Simulation summary

monoclinic intermetallic BaSrBi10 (space group C2/m), +2.25% shear strain between [010] and [100] by PBEsol (remark: without LO-TO splitting) → highest zone-center phonon 120 cm-1
monoclinic AlGaHgTe2Se2 (space group C2) by r2SCAN → mean electronic relative permittivity 7.901, long-wavelength refractive index (mean over directions) 2.811
β-bismuth tetratitanate by HSE12 → theoretical band gap 4.01 eV [measured: Bi2Ti4O11 (monoclinic, C2/c): optical gap = 3.24 eV (powder, UV-Vis diffuse reflectance)]
rhombohedral Ga4InPAs4 (space group R3m), +1.5% biaxial strain in the (0001) plane by PBEsol → volume 23.7 Å³/atom
rhombohedral lithium bismuth sulfide LiBiS2 (space group R-3m) by r2SCAN → density 4.154 g/cm³, mean distance to the nearest neighbour 2.402 Å, lattice constant a 4.138 Å, lattice constant c 22.65 Å, mean distance from the Li site to its 2 nearest neighbours 2.259 Å
orthorhombic cobalt ruthenium tungsten silicide Co4RuWSi4 (space group Cmmm) by mBEEF → formation energy -0.06 eV/atom
scheelite zirconium orthogermanate, +1.6% biaxial strain in the (100) plane, other dimensions held by LDA → theoretical band gap 3.66 eV
monoclinic copper niobium oxide CuNb3O8 (space group C2/c) by HSE06 → density 5.531 g/cm³, mean distance to the nearest neighbour 1.889 Å, lattice constant a 9.523 Å, lattice constant b 11.76 Å, lattice constant c 5.041 Å, β of the conventional cell 90.86 °
orthorhombic Ga5As4P (space group Imm2) by MS-B86bl → hole mass (harmonic mean over directions) 0.112 m_e
monoclinic Si2SSe3 (space group C2) by r2SCAN → electron effective mass 0.50 m_e
monoclinic PbCd2SrTeSe3 (space group Pm) by HSE06 → theoretical band gap 1.78 eV
Hf2MoRu (space group P4/mmm) by PBEsol → resistivity at 300 K 9.6 μΩ cm
Rb2Sb2STe3 (space group P1) by PBEsol → theoretical band gap 1.02 eV
rhombohedral silver cadmium tin bromide Ag2CdSnBr6 (space group R3), on the lattice of Na2CdSnBr6 by PBEsol → static dielectric constant 24.4
Al2SnTe (space group I-42d) by r2SCAN → volume 30.3 Å³/atom
YbNi4Cd (space group F-43m), -3% biaxial strain in the (111) plane, other dimensions held by HSE06 → density of states within about 0.2 eV of the Fermi level 0.524 states/eV per atom, energy relative to the unstrained cell 25.05 meV/atom, mean in-plane stress, positive in tension -10.32 GPa